Simulation summary

Compound & Space group & System & Theory & Remark & Result \\
\hline
Nb$_2$S$_3$Se & - & 2D sheet & r²SCAN & - & near-Fermi-level density of states (DOS, window half-width ≈ 0.2 eV) 0.724 states/eV per atom \\
Al$_4$C$_2$Si & R3m & - & GGA-PBE & - & near-Fermi-level density of states (DOS, window half-width ≈ 0.2 eV) 0.425 states/eV per atom \\
CuGaSi & F-43m & - & GGA-PBE & - & near-Fermi-level density of states (DOS, window half-width ≈ 0.2 eV) 0.270 states/eV per atom; average electron speed at the Fermi level 9.022 10⁵ m/s; G$_H$ 13.59 GPa; isotropic Young's modulus in the Voigt–Reuss–Hill (VRH) scheme 38.73 GPa; C11 98.85 GPa; C12 78.90 GPa \\
LiMnPd$_2$ & Fm$\bar{3}$m & fixed MnPd$_2$Sb cell & MS2 & - & near-Fermi-level density of states (DOS, window half-width ≈ 0.2 eV) 0.249 states/eV per atom; spin polarisation of the electronic states near the Fermi level -4.40 %; largest local magnetic moment (spin contribution) 4.199 μ_B \\
MnS2 & Pnnm & +1.5% uniaxial strain along [100], other dimensions held & GGA-PBE & doubtful & near-Fermi-level density of states (DOS, window half-width ≈ 0.2 eV) 0.237 states/eV per atom \\
Ag$_2$AlCu & P$\bar{6}$m2 & at 4 GPa & rev-vdW-DF2 & - & near-Fermi-level density of states (DOS, window half-width ≈ 0.2 eV) 0.204 states/eV per atom \\
LiGaOTe & P3m1 & - & GGA-PBE & - & near-Fermi-level density of states (DOS, window half-width ≈ 0.2 eV) 0.409 states/eV per atom; average electron speed at the Fermi level 6.171 10⁵ m/s \\
GePdPt$_3$Si$_3$ & Pm & under uniaxial strain of -2% in the [100] direction & DFT-LDA & - & near-Fermi-level density of states (DOS, window half-width ≈ 0.2 eV) 0.238 states/eV per atom; E$_{strain}$ 3.264 meV/atom; uniaxial normal stress (compression negative) -3.734 GPa \\
Ti & I4/mmm & - & GGA-PBEsol & - & near-Fermi-level density of states (DOS, window half-width ≈ 0.2 eV) 2.021 states/eV per atom; average electron speed at the Fermi level 3.062 10⁵ m/s \\
SSeZr & P$\bar{6}$m2 & - & PBE+D3(BJ) & doubtful & near-Fermi-level density of states (DOS, window half-width ≈ 0.2 eV) 0.223 states/eV per atom \\
Mo$_3$W & P4/mmm & - & GGA-PBE & - & near-Fermi-level density of states (DOS, window half-width ≈ 0.2 eV) 0.550 states/eV per atom; average electron speed at the Fermi level 4.980 10⁵ m/s \\
NbSi$_4$Ti & F222 & -3.6% equibiaxial strain in (010) & GGA-PBE & - & near-Fermi-level density of states (DOS, window half-width ≈ 0.2 eV) 0.267 states/eV per atom; E$_{strain}$ 61.24 meV/atom; average in-plane normal stress (+ tensile, − compressive) -20.03 GPa \\
MoO$_5$Si & Amm2 & - & GGA-PBEsol & - & near-Fermi-level density of states (DOS, window half-width ≈ 0.2 eV) 0.167 states/eV per atom \\
TaGe2 & P6222 & +3% uniaxial strain along [0001], other dimensions held & GGA-PBEsol & - & near-Fermi-level density of states (DOS, window half-width ≈ 0.2 eV) 0.424 states/eV per atom; uniaxial normal stress (compression negative) 11.29 GPa \\
La$_2$Sc$_2$SiSn & I4mm & +1% equibiaxial strain in (001) & GGA-PBEsol & - & near-Fermi-level density of states (DOS, window half-width ≈ 0.2 eV) 1.384 states/eV per atom; E$_{strain}$ 1.720 meV/atom; average in-plane normal stress (+ tensile, − compressive) 1.054 GPa \\
sudburyite (PdSb) & P6$_3$/mmc & - & GGA-PBE & - & near-Fermi-level density of states (DOS, window half-width ≈ 0.2 eV) 0.471 states/eV per atom; average electron speed at the Fermi level 7.967 10⁵ m/s \\